Calculated properties

When NaAgHgSiSeTe3 (P1) is calculated with DFT-PBEsol, the V/N is 29 A^3/atom. When TaMo5 (P2/m) (-2% uniaxial strain along [100]) is calculated with DFT-r2SCAN, the V/N is 16 A^3/atom. We ran DFT-r2SCAN on HfVW2 (Cmmm) and found that its density ρ is 15.18 g/cc, its mean nearest-neighbour distance is 2.636 Å, its lattice parameter along the a axis is 3.189 Å, its lattice constant b is 4.639 Å, its c-axis length is 8.833 Å and its average nearest-neighbor distance at the 14-coordinate Hf site is 3.033 Å. We ran DFT-PBEsol on Al3Cu4 (Immm) and found that its bulk modulus is 133 GPa. When BGa3P3Sb (P3m1) is calculated with PET-OMAD-S (machine-learned potential) (remark: without LO-TO splitting), the highest phonon wavenumber at q = 0 (without LO–TO splitting) is 555 1/cm. When Ag2B (Pnnm) is calculated with DFT-PBEsol, the density of states within about 0.2 eV of the Fermi energy is 0.422 states/eV per atom. When MoRh2W (Cmmm) is calculated with DFT-HSE06 (remark: doubtful: it includes the strain energy of another functional's geometry), the E_f is -0.2 eV/atom. When CdHg2S3 (Cmc21) is calculated with AM05, the hole effective mass m_h* harmonically averaged over directions is 0.151 m0. We ran DFT-PBEsol on AsNaSe2 (R-3m) (remark: doubtful) and found that its average ε_∞ is 14.25 and its long-wavelength index of refraction (isotropic average) is 3.776. We ran PET-OMat-S (machine-learned potential) on BeCd2HgS4 (R3m) (remark: without LO-TO splitting) and found that its highest phonon wavenumber at q = 0 (without LO–TO splitting) is 596 1/cm. When Mg4SSeTe2 (Amm2) is calculated with PET-OMat-S (machine-learned potential), the E_f is -1.1 eV/atom. We ran DFT (LDA) on MAX-phase CGaTa2 and found that its V/N is 14 A^3/atom.